{"formula": "4H-carborundum", "case": "Cl–F defect pair (Cl_C–F_i), 4H polytype, charge +1, spin 1/2, on the hexagonal site of C, about C1 symmetry, nucleus: C with 4 Si at 1.86 to 1.90 Å, 4.38 Å from the atom with the most spin", "xc": "r2SCAN on HSE06 geometries", "remark": "in a test radical the isotropic part was over 25% off the all-electron value", "isotropic ¹³C hyperfine coupling a [MHz]": 29.7, "axial ¹³C hyperfine coupling b (A∥ = a + 2b) [MHz]": 0.97}
{"formula": "cubic diamond (carbon)", "case": "Ge–Mg defect pair (Ge_C–Mg_C), charge -1, spin 1/2, about Cs symmetry, nucleus: C with 4 C at 1.52 to 1.55 Å, 4.27 Å from the atom with the most spin", "xc": "PBEsol on HSE06 geometries", "isotropic ¹³C hyperfine coupling a [MHz]": 21.9, "axial ¹³C hyperfine coupling b (A∥ = a + 2b) [MHz]": 1.07, "net spin on the atom (in its Voronoi cell) [electrons]": 0.013}